First-principles data

At the ωB97X-D3(BJ) level, an intermediate of the gas-phase ligand exchange PtH(MeCp)(CH3)2 + AlH3 → PtH2(MeCp)(CH3) + AlH2(CH3) (singlet, with both the old and the new bonds) shows a separation of the aluminum and carbon atoms between which the reaction forms a bond of 2.21 Å and an Al-C Mayer bond order (bond formed by the reaction) of 0.48. At the ωB97X-D3(BJ) level, the transition state of the gas-phase ligand exchange PtH(MeCp)(CH3)2 + AlH3 → PtH2(MeCp)(CH3) + AlH2(CH3) (singlet path, step 2 of 2) shows a separation of the aluminum and carbon atoms between which the reaction forms a bond of 2.01 Å and an Al-C Mayer bond order (bond formed by the reaction) of 0.90.